- B2 VRu (Pm-3m), (100) surface, ending in half a plane of Ru over V: r²SCAN surface energy 2.97 J/m2
- CsCuBr3 (C2221), (110) surface, ending in Cs over Br: r2SCAN+rVV10 tensile surface stress averaged over directions -0.1 N/m
- CsSbSe₂(110) surface (P2₁/c, no. 14), terminated by CsSe over SbSe, from the bulk band edges: r2SCAN+rVV10 ionization potential 4.31 eV
- ordered GeSe₀.₇₅S₀.₂₅ (P1̄, no. 2), Se monovacancy (V_Se), 2i site at (0.3, 0.3, 0.35): r2SCAN+rVV10 with HSE06 band edges (remark: further charges may be stable) zero phonon line (electron capture at charge +2) 0.80 eV, relaxation energy (electron capture at charge +2) 0.32 eV, mean phonon energy (electron capture at charge +2) 9 meV, lower bound on the Huang Rhys factor (electron capture at charge +2) 34.0, classical barrier to nonradiative capture (electron capture at charge +2) 0.19 eV, emission peak if radiative (electron capture at charge +2) 0.49 eV
- Ba2Ta6O15(TeO3)2 (C2/m), (20-1) surface, ending in half a plane of O over O: r²SCAN filled surface states above valence top 0.56 eV, tensile surface stress averaged over directions 0.8 N/m
- LaScRh₂Ga₂(101̄0) surface (P3̄m1, no. 164), terminated by LaSc over RhGa: r²SCAN work function 2.77 eV
- ordered TiGe₀.₅Si₀.₅(111) surface (Amm2, no. 38), terminated by Si over Ti: r²SCAN work function 4.41 eV
- 2H-MoS₂ (P6₃/mmc, no. 194), Re incorporated on the Mo sublattice (Re_Mo), at the allowed chemical potentials that minimize its formation energy: r2SCAN+rVV10 with HSE06 band edges formation energy with Fermi level in mid gap 0.72 eV
- ordered Cd₀.₅Zn₀.₅Se (P3m1, no. 156), Se monovacancy (V_Se), 1b site (1/3, 2/3, 0.85): r2SCAN+rVV10 with HSE06 band edges (remark: further charges may be stable) transition level above valence band (+2/0) 0.36 eV, transition level below conduction band (+2/0) 1.40 eV
- SrIn₄ (I4/mmm, no. 139), isolated Cu impurity: r²SCAN (remark: it replaces In; with a chemical potential of -0.09 eV for the replaced atom) heat of solution from its element -0.04 eV
- triclinic Mg₂B₂O₅, O monovacancy (V_O), 2i site at (0.06, 0.86, 0.3): r2SCAN with HSE06 band edges emission width at 300 K (electron capture at charge +2) 0.96 eV
- hexagonal La2O3 (P-3m1), Zr on La's site next to a vacancy of La: r²SCAN transition level above valence band (-2/-3) 4.28 eV
- ordered CdTe₀.₇₅S₀.₂₅(110) surface (Pmn2₁, no. 31), terminated by CdS over CdTe, from the bulk band edges: HSE06 ionization potential 5.82 eV
- BaSb₂O₆ (P3̄1m, no. 162), O monovacancy (V_O): HSE06 (remark: further charges may be stable) transition level above valence band (+2/0) 2.75 eV, transition level below conduction band (+2/0) 2.08 eV, transition level above valence band (0/-1) 4.54 eV, transition level below conduction band (0/-1) 0.29 eV, transition level above valence band (-1/-2) 4.73 eV, transition level below conduction band (-1/-2) 0.10 eV
- ScAlCO(101̄1) surface (R3̄m, no. 166), terminated by a half-occupied layer of Sc over O: r²SCAN tensile surface stress averaged over directions 0.6 N/m
- Bi₃(TeO₆)(BO₃) (P6₃, no. 173), (101̄0) face, terminated by 2 O over O: r²SCAN tensile surface stress averaged over directions 0.2 N/m